{"formula": "Cd₃Cr₂O₆", "sg": "C2/m", "xc": "r²SCAN+U", "largest local moment [μ_B]": 2.47, "magnetization [T]": 0.00, "lowest energy among non-FM spin configurations, referenced to FM [meV per magnetic atom]": -1}
{"formula": "LiVSi₂O₆", "sg": "Pbcn", "xc": "r²SCAN+U", "largest local moment [μ_B]": 1.50, "magnetization [T]": 0.00, "lowest energy among non-FM spin configurations, referenced to FM [meV per magnetic atom]": -17}
{"formula": "Cu₄NiSi₂S₇", "sg": "P1", "xc": "DFT-r2SCAN", "largest local moment [μ_B]": 1.25, "magnetization [T]": 0.00, "lowest energy among non-FM spin configurations, referenced to FM [meV per magnetic atom]": -7}
{"formula": "K2CoCl6", "sg": "Fm-3m", "xc": "DFT-PBE", "largest local moment [μ_B]": 0.86, "magnetization [T]": 0.05, "unsigned degree of spin polarisation at EF [%]": 95, "lowest energy among non-FM spin configurations, referenced to FM [meV per magnetic atom]": 2}